Calculated properties

formula  space group  system  method  remark  principal ⁶⁹Ga hyperfine value (smallest in size) [MHz]  principal ⁶⁹Ga hyperfine value (middle in size) [MHz]  principal ⁶⁹Ga hyperfine value (largest in size) [MHz]
wurtzite GaN  P63mc  Ag on Ga's site, charge +1, spin 3/2, about C3v symmetry, nucleus: Ga with 4 N at 1.93 to 1.96 Å, 3.24 Å from the atom with the most spin, mean of 3 alike  DFT-HSE06  the isotropic part lacks core polarization  -21.0  -23.1  -23.5
beta-gallia  -  iron-fluorine pair (FeGa–FO), charge 0, spin 2, on the O site with 3 Ga at a mean 1.91 Å and the Ga site with 6 O at a mean 2.00 Å, about C1 symmetry, nucleus: Ga with 4 O at 1.82 to 1.87 Å, 3.3 Å from the atom with the most spin  DFT-HSE06  the isotropic part lacks core polarization  6.71  7.25  8.82